When Pd on the Mg site in MgZn<sub>7</sub>Se<sub>8</sub> [#216] (ordered phase of the alloy) is calculated with DFT (r2SCAN), the nearest-neighbor Pd-Se distance (charge state 0) is 2.51 Å, the Pd off-site displacement, q = 0 is 0.13 Å, the nearest-neighbor Pd-Se distance (charge state -1) is 2.50 Å and the Pd off-site displacement, q = -1 is 0.08 Å. We ran DD-RSH-CAM on Pd on the Bi site in rhombohedral dibismuth triselenide and found that its nearest-neighbor Pd-Se distance (charge state +1) is 2.53 Å, its Pd off-site displacement, q = +1 is 0.36 Å, its nearest-neighbor Pd-Se distance (charge state 0) is 2.53 Å, its Pd off-site displacement, q = 0 is 0.31 Å, its nearest-neighbor Pd-Se distance (charge state -1) is 2.50 Å and its Pd off-site displacement, q = -1 is 0.32 Å.